Simulation summary

According to r2SCAN+rVV10, a surface O atom (bonded to H and Hf, and to Si of the adsorbate; donating an H bond to Cl; 0.1 Å above the adsorbate-free surface's top heavy atom) beside reacted SiCl4 (split into Cl3Si (on Hf and O) and Cl (on Hf)) on hydroxylated monoclinic HfO2(-111), with 2.3 terminal OH and 2.3 bridging OH per nm² (coverage 0.76 per nm²) (remark: other products may be lower) has a bond length O-H of 0.99 Å, a bond length O-Hf of 2.17 Å, a bond length O-Si (to the adsorbate) of 1.69 Å and a hydrogen-bond length from H to its acceptor (donated to Cl) of 2.13 Å. At the rev-vdW-DF2 level, atomic N on the Al-terminated θ-CuAl2(001) surface (1.4 N atoms/nm², most stable site) shows a vibrational frequency of N in the fixed host (lowest of three modes) of 458 cm⁻¹, a vibrational frequency of N in the fixed host (middle of three modes) of 516 cm⁻¹ and a vibrational frequency of N in the fixed host (highest of three modes) of 596 cm⁻¹. According to B2GP-PLYP-D3(BJ)//ωB97X-D3(BJ), the gas-phase ion-pair formation e⁻ + SiH3O → Si(O)H2⁺ + H⁻ + e⁻ (parent molecule: siloxy radical) (remark: not checked against measurements) has a thermochemical threshold energy at 0 K of 11.17 eV. According to scalar-relativistic r2SCAN, the Cr + La system (two neutral atoms in free space) (lowest electronic state found) has a highest occupied orbital energy (0.3 Å apart) of -3.86 eV, a highest occupied orbital energy (0.35 Å apart) of -4.82 eV, a highest occupied orbital energy (0.4 Å apart) of -5.41 eV, a highest occupied orbital energy (0.45 Å apart) of -4.67 eV, a highest occupied orbital energy (0.5 Å apart) of -2.88 eV and a highest occupied orbital energy (0.6 Å apart) of -2.50 eV. At the RPBE//rev-vdW-DF2 level, CH2N* → CH2* + N* on Al/Ir-terminated IrAl(110) shows an activation barrier from the adsorbed reactant of 2.10 eV. According to PBE0-D3(BJ)//ωB97X-D3(BJ), the gas-phase oxidative addition Ru(dmbd)(CO)2 + Si2H6 → Ru(SiH3)2(dmbd)(CO)2 (dmbd: 2,3-dimethylbutadiene) (remark: the same calculation in ωB97M-V missed its lab check on activation energies) has an activation enthalpy at 298 K (from separated reactants, singlet path) of -32.3 kJ/mol. According to r2SCAN + a Boltzmann size-effect model, hcp magnesium in P63/mmc, no. 194 ((10-11) top surface, current in that plane and perpendicular to [-12-10], single crystal with fully diffuse surfaces) (remark: not checked against measurements) has a square-wire resistivity at 295 K (5 nm wide) of 22.5 μΩ cm, a square-wire resistivity at 295 K (10 nm wide) of 13.2 μΩ cm and a square-wire resistivity at 295 K (20 nm wide) of 8.43 μΩ cm. According to DD-RSH-CAM, Ge_Te in alpha-tellurium dioxide (remark: the host's gap may be too wide) has a transition level above valence band (0/-2) of 3.21 eV and a transition level below conduction band (0/-2) of 1.72 eV. According to r2SCAN, a Ga atom (bonded to 4 O; 3.23 Å from the defect) at interstitial H (charge -1; as H on metal; nearest metals Zn at 1.7 Å, Ga at 1.7 Å, Zn at 2.7 Å, Ga at 3.2 Å and Ga at 3.2 Å) in a-InGaZnO4 (remark: not checked against measurements; a learned potential made the glass; usually not the lowest form at this charge; without the cell's charged background, about 0.2 eV higher per unit of positive charge; with the core hole its sign may differ) has an initial-state Ga 1s binding-energy shift (relative to its element's mean in the defect-free film) of -0.20 eV and an initial-state Ga 1s binding-energy shift (relative to the same atom without the defect) of -0.15 eV. At the RPBE//rev-vdW-DF2 level, the reaction Mo(CO)6* + O* → Mo(CO)5* + CO2* on Mo(110) precovered with 9.1 O per nm² (1.75 nm² cell) (remark: the barrier may be too high, as the path starts above the reactants' lowest state; the saddle has no imaginary mode on a rigid slab; the clean surface's cell may differ in width) shows an energy of the transition state less that on the clean surface, both relative to the gas of 3.21 eV. At the ωB97M-V/C-PCM//B3LYP-D4 level, the aqueous cleavage of the Ta-N bond of TaO(OH)2-NHTaO(OH)2 (a cluster model of the oxidised surface of a nitride of Ta) by HO2⁻ (keeping its O-O bond) (3 further explicit waters, etchant at 1 mol/L, a path on which the metal first binds the new group) (remark: this method missed its lab check; includes the metal's uptake of water; the metal may hold too few waters; forms with a further bridge, which can be much lower, were left out) shows a Gibbs energy of the reactant complex relative to the separated reactants (25 °C) of -187.7 kJ/mol, a Gibbs energy of the first transition state relative to the separated reactants (Ta-O forms and H transfer, 25 °C) of -145.2 kJ/mol, a Gibbs energy of the intermediate relative to the separated reactants (with the bond whole and a new group other than water on the metal, 25 °C) of -227.7 kJ/mol, a Gibbs energy of the second transition state relative to the separated reactants (Ta-N breaks, 25 °C) of -168.8 kJ/mol and a Gibbs energy of the product complex relative to the separated reactants (25 °C) of -183.2 kJ/mol. According to r2SCAN-D4//ωB97X-D3(BJ), dissociative ionization of gaseous CrO2Cl2 into CrOCl2 + O⁺ + 2 e⁻ by electron impact (remark: not checked against measurements; the double hybrid and the other functionals disagree) has a thermochemical threshold energy at 0 K of 18.37 eV. At the RPBE ΔSCF on r2SCAN+rVV10 geometries level, a surface W atom (bonded to 10 W, and to Cl of the adsorbate; level with the adsorbate-free surface's top heavy atom; one of 9 alike) beside the adsorbed product of the step MoCl5 → MoCl4* + Cl* on adsorbate-free W(110) (coverage 0.88 per nm²) (remark: its lab check passed, but had no case like this; the product may have lower forms) shows a core-level W 4f7/2 binding energy (from the Fermi level, calibrated to one measured line) of 31.21 eV and a core-level W 4f7/2 binding-energy shift (relative to the substrate's own line) of -0.19 eV. At the HSE06-D3(BJ)//r2SCAN+rVV10 level, the etch reaction NiF2(s) + 2 CH4(g) → Ni(CH3)2(g) + 2 HF(g) of bulk crystalline NiF2 in P42/mnm (remark: only r2SCAN+rVV10 has a lab check's verdict; another spin state is close in energy) shows an overall reaction energy per atom removed of 5.87 eV. According to PBEsol, the band of the Si-H stretch of SiH bonded to three Si (2 modes per cell) at the reacting site after the step SbH3(g) → SbH2* + H* (at two bonded surface atoms (bare Si and bare Si)) on (110)-oriented silicon with hydrogen surface termination outside the reaction site (1.3 nm² cell) (remark: not checked against measurements; the product may have lower forms; rough, from few k-points) has an infrared intensity (per cell, summed over both in-plane directions) of 170 km/mol. At the r2SCAN+rVV10 level, the ligand transfer F* + HCl → Cl* + HF, which hands Cl to a top Al atom (originally bonded to 2 O and 2 F) on a-Al2O3 surface, F surface density 7.2 nm⁻² (1.11 nm² cell) (remark: one patch of a glass that a learned potential made; the surface is metastable, as it has a lower form) shows a Bader charge of the reacting Al atom at the transition state of 2.60 e, a Bader charge of the reacting F atom at the transition state of -0.79 e, a Bader charge of the reacting H atom at the transition state of 0.58 e and a Bader charge of the reacting Cl atom at the transition state of -0.64 e.